{"formula": "ZnCaBaP₂", "sg": "#36", "xc": "HSE06+SOC", "intrinsic carrier concentration at 600 K [per cm³]": 4.2e+14, "intrinsic carrier concentration at 900 K [per cm³]": 4e+16}